r2SCAN+rVV10 gives a top Al atom (originally bonded to 3 F and 3 O) carrying 1 Br (the surface has 1 F fewer) on fluorinated α-Al2O3(0001) with 10.2 F/nm² (surface: rebuilt, cell area: 1.37 nm²) (remark: the starting site has a lower form; the surface has many rebuilt forms, and lower ones may exist) a Bader charge of the Al atom of 2.59 e, an outward displacement of the Al atom of 0.00 Å, a length of the Al atom's shortest bond to the surface of 1.89 Å and a number of the Al atom's remaining bonds to the surface of 4.